Simulation summary

When LiLu2NbO6 (P21/c) is calculated with r2SCAN+D3(BJ), the calculated smallest direct gap is 4.063 eV.

When rhombohedral Na4BaAs2 (R-3m) is calculated with HSE12, the calculated smallest direct gap is 1.413 eV.

When rhombohedral MgY2SiSe6 (R-3) is calculated with DFT (r2SCAN), the calculated band gap is 1.0 eV.

When a sheet of Ge2SeTe (-0.75% biaxial strain in its plane) is calculated with hybrid DFT (HSE06), the electron affinity is 3.2 eV.

We ran DFT (PBEsol) on alpha-cristobalite-like CO2 (P41212) and found that its calculated smallest direct gap is 6.643 eV.

We ran N12 on orthorhombic Rh7Ni5 (Pmm2) and found that its density of states within about 0.4 eV of the Fermi level is 1.709 states/eV per atom, its spin polarisation near the Fermi level is -8.01 % and its largest spin moment on one atom is 0.498 μB.

We ran rSCAN on rhombohedral B5AlN4P2 (R3) and found that its mean electron effective mass is 0.68 electron masses.

We ran DFT (PBEsol) on Rb4NaInLi2Te4 (I-42m) and found that its formation energy is -0.9 eV per atom.

We ran rev-vdW-DF2 on MoSTe (P63mc) and found that its formation energy is -0.6 eV per atom.

When orthorhombic CuAgAl2Te4 (Aem2) is calculated with DFT (r2SCAN), the mean electron effective mass is 0.17 electron masses.

When tetragonal Ti4ZnRh (P4/nmm) (external pressure of 16 GPa) is calculated with DFT (r2SCAN), the density of states within about 0.4 eV of the Fermi level is 0.589 states/eV per atom.

When orthorhombic LiMoPO (Pmma) is calculated with DFT (r2SCAN), the density of states within about 0.2 eV of the Fermi level is 0.586 states/eV per atom.

We ran DFT (LDA) on monoclinic Li4CdN2 (C2/m) and found that its lowest optical phonon at the zone centre (negative if imaginary) is 158.5 cm⁻¹.

We ran SevenNet-0 (machine-learned potential) on monoclinic Li3POSe3 (Cm) and found that its bulk modulus is 23 GPa.

We ran vdW-DF2 on orthorhombic TiBr2I2 (Cmmm) (+5.4% shear deformation between [001] and [100]) (remark: doubtful: the gap is so narrow that the bands may be inverted) and found that its mean electron effective mass is 0.52 electron masses.

When cubic TiMn2 (Fd-3m) (spin-parallel state) is calculated with SCAN+rVV10, the net magnetic moment is 0.5 μB per atom.

When Zr2TaS6 (C2/m) is calculated with r2SCAN+rVV10, the formation energy is -1.6 eV per atom.

When Ba3Sc4O9 (R-3) (-2% biaxial strain in the (0001) plane) is calculated with PET-MAD-S 1.6+D3(BJ) (machine-learned potential), the energy relative to the unstrained cell is 10.97 meV/atom and the mean in-plane stress, positive in tension is -6.370 GPa.

We ran DFT (PBEsol) on orthorhombic Cu2In4AsPSe4 (C222) and found that its formation energy is -0.3 eV per atom.

When D019 Ni3In (uniaxial strain ∥ [0001]: -2.4%) is calculated with DFT (PBEsol), the net magnetic moment is 0.1 μB per atom.

We ran DFT (r2SCAN) on Na9AsTe3 (Pm-3m) and found that its shear modulus (Hill average) is 14.07 GPa, its Young's modulus (Hill average) is 34.73 GPa, its elastic constant C11 is 34.81 GPa, its elastic constant C12 is 15.27 GPa and its elastic constant C44 is 17.96 GPa.

When orthorhombic Ca2Pt2Ga (Immm) is calculated with DFT (PBEsol), the volume is 21 Å³ per atom.

We ran TM on Pd8TeS (P-4) (+3% shear strain between [110] and [001]) and found that its calculated band gap is 0.0 eV.

We ran rev-vdW-DF2 on W3TaS2Se4Te2 (P3m1) and found that its volume is 21 Å³ per atom.